formula & space group & theory & B0 [GPa] \\
\hline
hexagonal Y2AgSi3 & P-6m2 & r2SCAN & 94 \\